Computed values

* a-In–Ga–Zn–O with cation ratio In:Ga:Zn = 3:1:1, O atom (bonded to 2 In, 1 Ga and 1 Zn; 3.50 Å from the defect) at an O vacancy with one H 2.7 Å away (charge -1; as H on metal; the missing O was bonded to 4 In; the metals nearest to the vacant site are In at 1.9 Å, In at 2.3 Å, In at 2.6 Å, In at 2.7 Å and In at 2.8 Å): HSE06 on r2SCAN geometries (remark: such values missed their lab check; a learned potential made the glass; it may ionize in a larger cell; metals trap two of the electrons, and in HSE06 such forms are almost never as stable as charge +1) ¹⁷O quadrupolar coupling constant C_Q 3.17 MHz
* monoclinic HfO2 (space group P21/c), Al on Hf's site next to interstitial Cu, charge +3, spin 1/2, about C1 symmetry, nucleus: Hf with 7 O at 2.01 to 2.31 Å, 2.14 Å from the atom with the most spin: r2SCAN on HSE06 geometries Voronoi spin population of the atom -0.012 electrons
* the gas-phase oxidative addition Rh(EtCp) + CH3CH2I → Rh(C2H5)(EtCp)I: collision theory for hard spheres 5 Å across (remark: not checked against measurements; no saddle was found, and the real rate may be far lower; needs a change of spin, so may be far slower; another path, which needs no crossing of spins, may set the rate; may be far slower at low pressure; backside and radical paths weren't searched) upper bound on log10(k_∞/cm³ molecule⁻¹ s⁻¹) on the singlet surface at 100 °C -9.6, upper bound on log10(k_∞/cm³ molecule⁻¹ s⁻¹) on the singlet surface at 200 °C -9.6, upper bound on log10(k_∞/cm³ molecule⁻¹ s⁻¹) on the singlet surface at 300 °C -9.5, upper bound on log10(k_∞/cm³ molecule⁻¹ s⁻¹) on the singlet surface at 400 °C -9.5
* HF2⁻ attack on a Ge(OH)3-OGe(OH)3 cluster representing GeO2 with Ge–O bond rupture in aqueous medium, associative pathway, 4 additional explicit waters, etchant concentration 1 mol/L: r2SCAN-D4/SMD//B3LYP-D4 (remark: this method missed its lab check; the change with temperature is unreliable) log10 of the Eyring rate constant per bond (s⁻¹) at 80 °C and 1 M etchant 9.9
* O_i point defect near the interface of a-HfO2 on a-InGa3Zn2O8, 6.3 Å into the amorphous InGa3Zn2O8 from interface 1, bonded to 1 Ga + 1 O at charge +1, bonded to 1 Ga + 1 In + 2 Zn at charge -2, Fermi level at the VBM of amorphous InGa3Zn2O8, against O2 molecules: DFT (r2SCAN) (remark: one site in one model; includes a wider rearrangement of the stack; the defect moves or rebonds away from this site; not converged with the cell's size; its depth differs with its charge; not checked against measurements) E_form(q = -1) 2.16 eV
* interstitial germanium near the interface of a HfO2/SiO2 stack on Si0.75Ge0.25(001) strained to the Si lattice, 7.0 Å into the Si0.75Ge0.25 from interface 4, the lower (001) face of Si0.75Ge0.25 against SiO2, bonded to 2 Ge + 4 Si at charge +2, bonded to 3 Si at charge -2: hybrid DFT (HSE06) (remark: one site in one model) net spin magnetic moment in charge state -1 1 μ_B, shortest bond distance from the Ge atom, to a neighbouring Si, charge state -1 2.329 Å, partial charge of the germanium atom from intrinsic atomic orbitals, charge state -1 -0.23 e, Hirshfeld spin on the main spin-bearing atom, Ge, q = -1 0.20 μ_B
* bixbyite In2O3 (space group Ia-3), Cr atom occupying an In lattice site (Cr_In), charge +2, spin 1/2, on the In site with 6 O at a mean 2.19 Å, about C2 symmetry, nucleus: In with 6 O at 2.09 to 2.37 Å, 3.86 Å from the atom with the most spin, mean of 2 alike: r2SCAN on HSE06 geometries (remark: the isotropic part lacks core polarization) isotropic hyperfine coupling constant a_iso for ¹¹⁵In 31.3 MHz, ¹¹⁵In dipolar hyperfine coupling T (A∥ = A_iso + 2T) 0.68 MHz
* gaseous CoCp(CO)(OH2)⁺, doublet, cation of: aqua(carbonyl)(cyclopentadienyl)cobalt: ωB97X-D3(BJ) Hirshfeld spin on the bound CO 0.00, Hirshfeld spin population of the water ligand 0.02
* In-Ga-O in the amorphous phase (In:Ga at. ratio 1:5), Ga atom (bonded to 5 O; 3.06 Å from the defect) at interstitial H (charge -1; as a hydroxyl; nearest metals Ga at 2.2 Å, In at 2.6 Å, Ga at 2.8 Å, Ga at 2.8 Å and Ga at 3.1 Å): LAK on r2SCAN geometries (remark: such values missed their lab check; a learned potential made the glass; metals trap two of the electrons, and in HSE06 such forms are almost never as stable as charge +1; includes a lasting rearrangement of the glass) NQCC C_Q for Ga-71 -14.2 MHz
* lone Ge adatom on an octahedrally coordinated (1T) HfS2 monolayer: r2SCAN+rVV10 (remark: may depend on the cell and k-mesh) nearest-neighbour distance to S at the saddle point for the most facile hop 2.36 Å, vertical distance above the clean surface's outermost atom at the saddle of the minimum-barrier hop 1.45 Å, Bader charge at the saddle point of the lowest-barrier hop 0.88 e, unsigned Hirshfeld spin moment of the adatom in the transition state for the easiest hop 0.22 μ_B
* OH adsorbate on the Rh(111) slab with a pre-existing adlayer of 1.3 Cp rings/nm², surface cell area 1.57 nm²: optB88-vdW//rev-vdW-DF2 (remark: the same calculation in rev-vdW-DF2 missed its lab check on clean surfaces) energy of formation from H2O(g) and H2(g) -0.08 eV
* bare Pnma-NiSi(010) (shortest cell edge along b), C atom (in C4H9S; bonded to 3 H and C) of reacted BuSH (split into C4H9S (on Si) and H (on Si)), adsorption density 0.89 nm⁻²: r2SCAN ΔSCF on r2SCAN+rVV10 geometries (remark: not checked against measurements; the thin slab distorts; the surface is metastable, as it has a lower form; other products may be lower; the hole is probably overscreened in this small cell) core-level C 1s binding-energy shift (relative to C bonded to 3 H and C in gaseous BuSH, after adding the adsorbate-free surface's work function) -0.86 eV, final-state (screening) part of the C 1s shift (relative to C bonded to 3 H and C in gaseous BuSH, after adding the adsorbate-free surface's work function) -1.27 eV